Simulation summary

PBEsol run on Mn3Co2 [C2/c], (001) surface, 8.7 Å film (remark: doubtful) finished: mean nearest-neighbour distance = 2.309 Å, vertical distance between the film's topmost and bottommost nuclei = 8.012 Å, min. internuclear distance = 2.190 Å